DFT results

Within PBEsol ΔSCF on r2SCAN+rVV10 geometries, a Cl atom (bonded to Ta; Cl-Ta 2.31 Å; one of 2 alike) of intact adsorbed TaCl5 on pristine monoclinic HfO₂(1̄11) (at a coverage of 0.76/nm²) (remark: its lab check passed, but had no case like this) is found to have a binding energy E_b of the chlorine 2p3/2 level with respect to the vacuum level of the surface without adsorbates (calibrated to one measured line) of 204.20 eV.

Within PBEsol ΔSCF on r2SCAN+rVV10 geometries, a Cl atom (bonded to Al, and to Ti of the surface; one of 2 alike) of intact adsorbed AlMeCl2 on clean TiN(100) slab (at a coverage of 0.86/nm²) (remark: its lab check passed, but had no case like this) is found to have a Cl 2p3/2 core-level binding energy relative to E_F (calibrated against one experimental peak) of 199.99 eV.

A Cl atom (in Cl3W; bonded to W) of reacted WCl5 (split into Cl3W (on Si) and 2 × Cl (on Si)) on bare Si(100), with buckled dimers (p(2×2)) (coverage 0.85 per nm²) was studied in PBEsol ΔSCF on r2SCAN+rVV10 geometries (remark: its lab check passed, but had no case like this; other products may be lower; less sure, as electrons probably drifted into a level that the hole pulls down), where its binding energy E_b of the chlorine 2p3/2 level with respect to the vacuum level of the surface without adsorbates (calibrated to one measured line) equals 203.84 eV.

A Cl atom (in AlCl2; bonded to Al) of the adsorbed product of the step AlCl3 → AlCl2* + Cl* on bare Cu(111) (coverage 1.14 per nm²) was studied in RPBE ΔSCF on r2SCAN+rVV10 geometries (remark: its lab check passed, but had no case like this; the product may have lower forms), where its Cl 2p3/2 core-level binding energy relative to E_F (calibrated against one experimental peak) equals 198.67 eV.